- monoclinic Nb1 O8 V3 (Cm, monoclinic): r2SCAN+U theoretical density 4.25 g/cc
- orthorhombic Cl3 Ni1 (Fdd2, orthorhombic): PBE highest magnetic moment on any atom 1.37 μB, magnetization 0.00 T, min(E_non-FM) − E_FM -3 meV per magnetic atom
- rhombohedral Mg1 O6 Sr2 W1 (R3̄, rhombohedral): r²SCAN mean atomic volume 12.4 Å³ per atom
- monoclinic Cd1 Na2 O2 (C2, monoclinic): DD-r2SCANH with spin-orbit coupling E_g^dir − E_g (DD-r2SCANH) 0.00 eV
- monoclinic Ag1 Cu1 Mn1 Te2 (Cc, monoclinic): r²SCAN highest magnetic moment on any atom 4.22 μB, magnetization 0.00 T, min(E_non-FM) − E_FM -109 meV per magnetic atom
- Cu4NiTiSe4 (I-4): r2SCAN+rVV10 enthalpy of formation -0.37 eV/atom
- orthorhombic Cu1 F6 K2 Mn1 (Cmc2₁, orthorhombic): r2SCAN+U signed distance to the hull of all other phases (positive above) -1 meV/atom
- hexagonal Np1 Pd1 Sb1 (P6₃mc, hexagonal): PBE enthalpy of formation -0.49 eV/atom
- vacancy-ordered double perovskite Cs₂HfI₆: r²SCAN net spin moment 0.00 μB/atom
- monoclinic SbCH₃Cl₂ (P2₁/m, monoclinic): r2SCAN+D4 enthalpy of formation -0.49 eV/atom
- orthorhombic Cs2 O3 Zr1 (Cmcm, orthorhombic): G0W0 with spin-orbit coupling calculated band gap 6.09 eV
- rhombohedral Cl3 Lu1 (R3̄, rhombohedral): r2SCAN+D4 mean atomic volume 29.0 Å³ per atom